- B-for-Mo substitution in amorphous MoN, averaged over the different sites: PBEsol on r2SCAN geometries (remark: not checked against measurements; a learned potential made the glass; other atoms move most in some hops; only 1 site gave a value; sites were chosen for an easy hop of the host's atom) activation energy of the vacancy hop relative to Mo's own (barrier difference less binding) -0.22 eV